{"formula": "the reaction SiOH* → OH* + Si* on Mo/Si-terminated tetragonal MoSi2(110)", "xc": "optB88-vdW//rev-vdW-DF2", "remark": "not checked against measurements", "surface reaction energy ΔE, each adsorbate in its own cell [eV]": -0.04}
{"formula": "SiClF2_ads → SiF2_ads + Cl_ads on silicon-terminated NiSi2(111)", "xc": "rev-vdW-DF2", "remark": "this method missed its lab check", "activation energy from the adsorbed reactant [eV]": 0.79}
{"formula": "[1-100](11-21) symmetric tilt GB (tilt axis, then GB plane) in hcp Zr", "xc": "r2SCAN", "nearest-neighbour Zr–Zr spacing (minimum) [Å]": 3.02}
{"formula": "In-Ga-Zn oxide (amorphous, 5:1:3 metal atomic ratio)", "case": "O atom (bonded to 1 In, 1 Ga and 1 Zn; 3.51 Å from the defect) at interstitial H (charge -1; as a hydroxyl; nearest metals Zn at 2.3 Å, Zn at 2.6 Å, Zn at 2.6 Å, In at 2.7 Å and Ga at 3.0 Å)", "xc": "r2SCAN", "remark": "not checked against measurements; a learned potential made the glass; it may ionize in a larger cell; metals trap two of the electrons, and in HSE06 such forms are almost never as stable as charge +1; without the cell's charged background, about 0.2 eV higher per unit of positive charge; with the core hole its sign may differ", "initial-state chemical shift of the O 1s binding energy from its mean in the defect-free film [eV]": 0.07, "change in the atom's initial-state O 1s binding energy on introducing the defect [eV]": 0.07}
{"formula": "an isolated pair of neutral Rh atoms", "case": "lowest electronic state found, classical scattering by the repulsive part of the potential, by centre-of-mass energy", "xc": "scalar-relativistic r2SCAN", "remark": "not checked against measurements", "diffusion cross-section Q⁽¹⁾ at E = 100 eV [Å²]": 4.57, "diffusion cross-section Q⁽¹⁾ at E = 300 eV [Å²]": 3.04, "diffusion cross-section Q⁽¹⁾ at E = 1000 eV [Å²]": 1.80, "diffusion cross-section Q⁽¹⁾ at E = 3000 eV [Å²]": 0.992}
{"formula": "β-Si3N4(0001) with 6.0 OH and 6.0 NH per nm²", "case": "reaction O-H* + HfCp(OMe)3 → O-Hf(OMe)3* + CpH (HfCp(OMe)3 = (cyclopentadienyl)trimethoxohafnium), 1.50 nm² cell", "xc": "r2SCAN+rVV10", "remark": "this method missed its lab check on barriers; a higher saddle may lie on the way; the slab has a lower form", "transition-state energy relative to the adsorbed state [eV]": 1.08, "TS energy relative to separated reactants [eV]": -0.18}
{"formula": "(100) facet of CoSi, Co/Si-terminated, with adsorbed PF3", "case": "supercell area of 1.17 nm²", "xc": "rev-vdW-DF2", "surface work function at 0.9 adsorbates/nm² [eV]": 5.06, "mean Bader partial charge summed over each adsorbate, at 0.9 adsorbates per square nanometer [e]": -0.08, "surface work function at 1.7 adsorbates/nm² [eV]": 5.25, "mean Bader partial charge summed over each adsorbate, at 1.7 adsorbates per square nanometer [e]": -0.06, "surface work function at 2.6 adsorbates/nm² [eV]": 5.36, "mean Bader partial charge summed over each adsorbate, at 2.6 adsorbates per square nanometer [e]": -0.05}
{"formula": "the reaction 3 Ir(CH2CHCH2)3(g) + 5 SiH3N(CH3)2(g) → Ir3Si5(s) + 32/3 CH3CHCH2(g) + 5 HCN(g) + 21/2 H2(g)", "xc": "optB88-vdW//rev-vdW-DF2", "remark": "this method missed its lab check, putting depositions too far uphill", "reaction energy without zero-point or thermal corrections [eV]": 0.24, "ΔrG at 200 °C, pi = 1 bar for every gas [eV]": -14.00, "ΔrG at 300 °C, pi = 1 bar for every gas [eV]": -16.62, "ΔrG at 400 °C, pi = 1 bar for every gas [eV]": -19.23}